DFT results

Y2Ti4O11 (C2/c) by r2SCAN → bulk modulus K 147 GPa
Ga6IrSr (P4/mmm, #123) by r2SCAN → bulk modulus K 81 GPa
Mn2Pu (R-3m, #166) by r2SCAN → bulk modulus K 61 GPa
GePd5Ti (P4/mmm, #123) by r2SCAN → bulk modulus K 178 GPa
Ag4InY (F-43m, #216) by r2SCAN → bulk modulus K 92 GPa
SSiTh (I4/mmm, #139) by r2SCAN → bulk modulus K 108 GPa
tetragonal tungsten disilicide by r2SCAN → bulk modulus K 235 GPa [lab value: bulk modulus 222 GPa]
argyrodite Ag7PSe6 by r2SCAN → bulk modulus K 42 GPa
Ti3Ta3N (Fd-3m) by r2SCAN → bulk modulus K 171 GPa
B6CaO18Sr6Zr (R-3, #148) by r2SCAN → bulk modulus K 66 GPa
Pd2GeAs (Pmc21) by r2SCAN → bulk modulus K 124 GPa
LuSF (R-3m) by r2SCAN → bulk modulus K 90 GPa
C13H9BCl3N (P-1, #2) by r2SCAN+rVV10 → bulk modulus K 13 GPa
ScNiSi3 (Cmmm) by r2SCAN → bulk modulus K 135 GPa
GaN2SY4 (P-6m2, #187) by r2SCAN → bulk modulus K 109 GPa
BiS3Sc (R3c, #161) by r2SCAN → bulk modulus K 63 GPa
antimony (Sb) (Pmma, #51) by r2SCAN+rVV10 → bulk modulus K 32 GPa [lab value: Sb (rhombohedral, R-3m): bulk modulus 38.2 GPa]
β-CuNa2O7P2 by r2SCAN → bulk modulus K 48 GPa
Ba2PdIn3 (Cm) by r2SCAN → bulk modulus K 35 GPa
As2CaGa2O7 (R32, #155) by r2SCAN → bulk modulus K 70 GPa
palladium monotelluride (PdTe) (Fm-3m, #225) by r2SCAN → bulk modulus K 102 GPa
CoMn (Cmmm, #65) by r2SCAN → bulk modulus K 152 GPa
Zr2Ni3Al (P63/mmc) by r2SCAN → bulk modulus K 159 GPa
NiRhIr2 (I-4m2) by r2SCAN → bulk modulus K 303 GPa